Simulation summary

thermal ALD of molybdenum films on Mo(321) from MoO2Cl2, with Al(CH3)3 as the second reactant, doses: 10 Pa for 2 s then 100 Pa for 10 s, with 5 s purges by a mean-field microkinetic model on RPBE//rev-vdW-DF2 (worse than guessing on published processes) (remark: this model missed its lab check; every site acts as a step edge in the model; saturation is unsure, as dense layers rebuild the surface; no growth of Mo, with solid C favoured; that may be false, as this functional puts deposition too far uphill; not yet steady) → net number of Mo atoms deposited per unit area per cycle at 100 °C 0.00 atoms/nm², net number of Mo atoms deposited per unit area per cycle at 200 °C 0.0070 atoms/nm²